Computed values

InGa3Te3S (space group P3m1), at 2 GPa; r2SCAN+D3(BJ); relative volume change: -6.055 %
tetragonal Ba2TaSnO6 (space group P4/mmm), at 12 GPa; HSE03; theoretical electronic band gap: 0.0 eV
monoclinic InGaP2O8 (space group C2); PET-OMat-S (machine-learned potential); V/N: 16 Å^3/atom
monoclinic RbKAuBi (space group P21/m); PET-OMAD-S (machine-learned potential); K0: 15 GPa
PbSn2ZnS4 (space group Cm), +3% biaxial strain in the (100) plane, other dimensions held; PBEsol; theoretical minimum direct band gap: 1.128 eV
CuRhS2 (space group P-3m1); HSE06; a-axis lattice constant: 3.551 angstrom; lattice parameter c: 5.563 angstrom; crystal density: 6.301 g/cm^3; mean NN distance: 2.437 angstrom; average distance between Cu and its 8 nearest neighbours: 2.622 angstrom
Ti3MnAu8 (space group Immm); r2SCAN; magnetization M: 0.5 μB/atom
tetragonal SrFeN (space group P4/nmm); MACE-MPA-0 (machine-learned potential) (remark: doubtful: it relaxed to a cell whose proportions differ from the given one's by over 8%; without LO-TO splitting); ω_max(Γ): 674 cm-1
orthorhombic TiWRhGa (space group Imm2); PBEsol; V/N: 15 Å^3/atom
tetragonal CaAgMgSi2 (space group I-4m2), in the CaAgZnSi2 lattice; HISS; frequency of the lowest Γ-point optical mode (negative values denote imaginary frequencies): 126.5 cm-1
tetragonal HfRu2B2 (space group I4/mmm), at 12 GPa; optB88-vdW (remark: without LO-TO splitting); ω_max(Γ): 648 cm-1
rhombohedral SrCdSSe (space group R3m); LDA (VWN) (remark: doubtful: the result may owe much to the strain of another method's geometry); theoretical minimum direct band gap: 1.501 eV
tetragonal MgSnP2 (space group I-42d); PET-OMAD-S (machine-learned potential); V/N: 25 Å^3/atom
cubic SrCaZnGa (space group F-43m); OFR2; theoretical electronic band gap: 0.0 eV
Zn4As2IBr (space group I-4); r2SCAN; theoretical electronic band gap: 1.7 eV
ScIrGa2 (space group Cmcm), -3% uniaxial strain along [010]; r2SCAN (remark: without LO-TO splitting); ω_max(Γ): 247 cm-1
orthorhombic Ga2Al3P4As (space group Imm2); r2SCAN; V/N: 21 Å^3/atom
YGaO3 (space group R32); PET-MAD-S 1.6 (machine-learned potential); V/N: 12 Å^3/atom
Ba2CaLaSb2 (space group P-4m2); HISS; theoretical electronic band gap: 0.0 eV
Sn4S3O3 (space group Cm); HSE06; theoretical electronic band gap: 1.4 eV
tetragonal V2Pt3Zn (space group P4/mmm), under uniaxial strain of +1.5% in the [001] direction, other dimensions fixed; PBEsol; frequency of the lowest Γ-point optical mode (negative values denote imaginary frequencies): 62.67 cm-1
rhombohedral InGa4PSb4 (space group R3m); HSEsol; theoretical electronic band gap: 0.0 eV
Sc8Zr2LiZn (space group I4/mmm); MACE-MPA-0 (machine-learned potential) (remark: without LO-TO splitting); ω_max(Γ): 344 cm-1
trigonal Pb5SnS4Se2 (space group P-3m1); SevenNet-l3i5 (machine-learned potential); G_Hill: 23.32 GPa; modulus of elasticity (Hill average): 60.62 GPa; elastic constant C11: 80.29 GPa; elastic constant C12: 31.15 GPa; elastic constant C13: 40.69 GPa; elastic constant C33: 69.19 GPa
alpha-Ti, (10-10)-plane biaxial strain: +1.2%; r2SCAN; lattice parameter c: 4.690 angstrom; crystal density: 4.531 g/cm^3; mean NN distance: 2.890 angstrom; d_min(Ti–first shell): 2.890 angstrom; longest Ti bond length in the first coordination shell: 2.971 angstrom; strain perpendicular to the (10-10) plane: -0.975 %; vs measured: unstrained Ti (hcp, P63/mmc): a = 2.95, c = 4.67 Å; unstrained Ti (α (hcp), P63/mmc): density 4.54 g/cm³ (293 K)
monoclinic IrSnTe (space group P21/c), (001)-plane biaxial strain: -1.5%; PBEsol; V/N: 22 Å^3/atom
orthorhombic SrPb4Se5 (space group Immm); HSE06; theoretical minimum direct band gap: 1.390 eV
GdVO4 (space group P4/nbm); HSE06; heat of formation: -3.0 eV per atom
triclinic Lu3CuO6 (space group P-1), under uniaxial strain of +2% in the [100] direction; HSE06; theoretical electronic band gap: 2.0 eV
orthorhombic Zr2Ta2CoIrSi4 (space group C222); HSE12s; D(E) averaged from about 0.2 eV below to about 0.2 eV above EF: 0.470 states/eV per atom; degree of spin polarisation around EF: 15.94 %; largest atomic spin magnetic moment: 2.030 μB
trigonal KNaSnF6 (space group P312); r2SCAN+SOC; CBM effective mass: 0.73 m_e
orthorhombic CaGa2S4 (space group Cccm); PBEsol; frequency of the lowest Γ-point optical mode (negative values denote imaginary frequencies): 60.51 cm-1; lattice thermal conductivity at 300 K, averaged over x, y and z: 3.188 W/(m K); orientation-averaged phonon thermal conductivity at 300 K for isotopically pure material: 3.217 W/(m K)